Calculated properties

oP10-FeB4, Mn at the Fe position (Mn_Fe), 1 in 8; PBE; ΔE_sub: -0.6 eV
Si, (110) facet, 17.4 Å film, hydrogen-capped; HSE06; EA: 3.5 eV
cubic InB3N4 (space group P-43m); r2SCAN+D3(BJ) (remark: doubtful: it includes the strain energy of another functional's geometry); enthalpy of mixing ΔH_mix from the F-43m end members BN and InN: 743.0 meV/atom
Si3H, neutral H-site vacancy (V_H) in a sheet, 32-atom cell; LDA; valence band maximum below the vacuum level: 4.8 eV
trigonal Al3CuCo (space group P3m1), (11-20) facet, 4.0 Å film; PBEsol; surface formation energy: 1.8 J m-2
Hf3S5Se (space group P3m1), neutral Hf vacancy (site 2 of 3), 36-atom cell; LDA (remark: doubtful: the moment doesn't fit the electron count, so bands are partly filled on this k-mesh); total spin moment per cell: 1.193 μB; max. atomic spin moment ms: 0.116 μB
rhombohedral Si3C (space group R-3m), S at the C position (S_C), 1 in 8; r²SCAN; unit-cell parameter a: 3.504 Å; lattice constant c: 34.93 Å; relative change in volume per atom: 4.476 %
monoclinic TaAlO4 (space group C2/m), (110) facet, 10.9 Å film; LDA (remark: doubtful: it includes the strain energy of another functional's geometry); surface formation energy: 1.3 J m-2